Calculated properties

Nb-doped Σ19 (116)[1-10] symmetric tilt grain boundary in bcc Mo, one solute atom per 0.61 nm² | r2SCAN meta-GGA (remark: this method missed its lab check) | E_seg at the most favorable segregation site, relative to a substitutional site in bulk Mo (negative if bound): -0.40 eV